Simulation summary

Compound, Symmetry, Case, Method, Remark, Ionisation energy [eV]
B1 lithium chloride, -, "(110) surface, 8.9 Å thick layer", r2SCAN, -, 7.0
calcium chloride, -, "(111) slab, approx. thickness 8 Å, I instead of the outermost Cl", PBE+D3, -, 7.1
AlBN2, -, "(11-20) slab, ~9 Å slab cut parallel to {110} of the cubic parent structure, with As occupying the outermost N sites", PBE+D3(BJ), -, 5.0
K2NaCl3, No. 164, "(11-20) surface, 6.5 Å thick layer", PBE, -, 5.8
clausthalite (lead(II) selenide), -, "(001) surface, 9.2 Å thick layer", WC, -, 4.5
BaSrF4, No. 166, "(11-20) surface, 6.4 Å thick layer", PBEsol, -, 6.2
SrMg2FeH8, P-3m1, "(10-10) surface, 11.7 Å film", MS2, doubtful, 4.4
GaAlN2, Cm, "(010) surface, 4.7 Å film", PBE+D3, -, 5.5